With DFT-r2SCAN, we obtain for Y2Pt2Ga3 (C2/m) an absorption of a small sphere in water (400 to 700 nm) of 19 μm²/μm³ and an absorption of a small sphere in water (700 to 1350 nm) of 5.3 μm²/μm³.
Calculations on trigonal ScZrCSe (P-3m1) with DFT-r2SCAN yield an absorption of a small sphere in water (400 to 700 nm) of 14 μm²/μm³ and an absorption of a small sphere in water (700 to 1350 nm) of 8.8 μm²/μm³.
Calculations on tetragonal MoIrZn (P4mm) with DFT-r2SCAN yield an absorption of a small sphere in water (400 to 700 nm) of 7.8 μm²/μm³ and an absorption of a small sphere in water (700 to 1350 nm) of 3.7 μm²/μm³.
With DFT-r2SCAN, we obtain for monoclinic Ir2Al8Si (C2/m) an absorption of a small sphere in water (400 to 700 nm) of 7.6 μm²/μm³ and an absorption of a small sphere in water (700 to 1350 nm) of 4.4 μm²/μm³.
With DFT-r2SCAN, we obtain for orthorhombic SrCu5Zn7 (Imm2) an absorption of a small sphere in water (400 to 700 nm) of 19 μm²/μm³ and an absorption of a small sphere in water (700 to 1350 nm) of 2.3 μm²/μm³.
Calculations on tetragonal CrNi9Zn2 (P4/mmm) with DFT-r2SCAN yield an absorption of a small sphere in water (400 to 700 nm) of 13 μm²/μm³ and an absorption of a small sphere in water (700 to 1350 nm) of 2.7 μm²/μm³.
Calculations on Y3InTe2 (Immm) with r2SCAN+rVV10 yield an absorption of a small sphere in water (400 to 700 nm) of 19 μm²/μm³ and an absorption of a small sphere in water (700 to 1350 nm) of 8.2 μm²/μm³.
Calculations on rhombohedral Ni3AgSi6 (R-3m) with DFT-r2SCAN yield an absorption of a small sphere in water (400 to 700 nm) of 13 μm²/μm³ and an absorption of a small sphere in water (700 to 1350 nm) of 6.1 μm²/μm³.
With DFT-r2SCAN, we obtain for orthorhombic Ba2ZnSi (Amm2) an absorption of a small sphere in water (400 to 700 nm) of 18 μm²/μm³ and an absorption of a small sphere in water (700 to 1350 nm) of 7.3 μm²/μm³.
Calculations on tetragonal ScNbCoRu (P4mm) with DFT-r2SCAN yield an absorption of a small sphere in water (400 to 700 nm) of 8.8 μm²/μm³ and an absorption of a small sphere in water (700 to 1350 nm) of 4.1 μm²/μm³.
With r2SCAN+rVV10, we obtain for rhombohedral CaZrBi2 (R-3m) an absorption of a small sphere in water (400 to 700 nm) of 13 μm²/μm³ and an absorption of a small sphere in water (700 to 1350 nm) of 6.8 μm²/μm³.
Calculations on monoclinic In3BiSe (P2_1/m) with r2SCAN+rVV10 yield an absorption of a small sphere in water (400 to 700 nm) of 10 μm²/μm³ and an absorption of a small sphere in water (700 to 1350 nm) of 2.9 μm²/μm³.
Calculations on tetragonal CaMg4Cu2 (P4_2/mnm) with DFT-r2SCAN yield an absorption of a small sphere in water (400 to 700 nm) of 17 μm²/μm³ and an absorption of a small sphere in water (700 to 1350 nm) of 2.6 μm²/μm³.
With DFT-r2SCAN, we obtain for tetragonal Sc3AgZn2 (P4/mmm) an absorption of a small sphere in water (400 to 700 nm) of 21 μm²/μm³ and an absorption of a small sphere in water (700 to 1350 nm) of 8.4 μm²/μm³.
With DFT-r2SCAN, we obtain for Ti3SnH (Pm-3m) an absorption of a small sphere in water (400 to 700 nm) of 18 μm²/μm³ and an absorption of a small sphere in water (700 to 1350 nm) of 6.0 μm²/μm³.
With DFT-r2SCAN, we obtain for tetragonal Ni5Cu2Ga (I4/mmm) an absorption of a small sphere in water (400 to 700 nm) of 18 μm²/μm³ and an absorption of a small sphere in water (700 to 1350 nm) of 3.4 μm²/μm³.
Calculations on Fe4RhPt (F-43m) with DFT-r2SCAN yield an absorption of a small sphere in water (400 to 700 nm) of 10 μm²/μm³ and an absorption of a small sphere in water (700 to 1350 nm) of 4.5 μm²/μm³.
With DFT-r2SCAN, we obtain for hexagonal La3CuAl3Ge2 (P-62m) an absorption of a small sphere in water (400 to 700 nm) of 12 μm²/μm³ and an absorption of a small sphere in water (700 to 1350 nm) of 3.5 μm²/μm³.
With r2SCAN+rVV10, we obtain for monoclinic CsTl2ZrBr8 (P2/m) an absorption of a small sphere in water (400 to 700 nm) of 1.1 μm²/μm³ and an absorption of a small sphere in water (700 to 1350 nm) of 11 μm²/μm³.
With DFT-r2SCAN, we obtain for SrPd3Ga5 (Cmcm) an absorption of a small sphere in water (400 to 700 nm) of 22 μm²/μm³ and an absorption of a small sphere in water (700 to 1350 nm) of 4.0 μm²/μm³.
With DFT-r2SCAN, we obtain for monoclinic NbPd2Pt2 (C2/m) an absorption of a small sphere in water (400 to 700 nm) of 7.6 μm²/μm³ and an absorption of a small sphere in water (700 to 1350 nm) of 4.0 μm²/μm³.
Calculations on monoclinic Sc2Pt4Ga3 (C2/m) with DFT-r2SCAN yield an absorption of a small sphere in water (400 to 700 nm) of 17 μm²/μm³ and an absorption of a small sphere in water (700 to 1350 nm) of 4.1 μm²/μm³.
With DFT-r2SCAN, we obtain for cubic Zr4Re2N (Fd-3m) an absorption of a small sphere in water (400 to 700 nm) of 11 μm²/μm³ and an absorption of a small sphere in water (700 to 1350 nm) of 3.5 μm²/μm³.
With DFT-r2SCAN, we obtain for tetragonal Sc4MgCu (P4/mmm) an absorption of a small sphere in water (400 to 700 nm) of 23 μm²/μm³ and an absorption of a small sphere in water (700 to 1350 nm) of 7.1 μm²/μm³.